cubic ZnMg3N in #221 | r2SCAN | volume: 15 Å^3/atom
Sc7GeN7 in P4/mmm | r2SCAN | volume: 12 Å^3/atom
trigonal Bi2Ge2S5 in #164 | r²SCAN+D4 | volume: 24 Å^3/atom
GdAg9Au17 in Cm | r2SCAN | volume: 18 Å^3/atom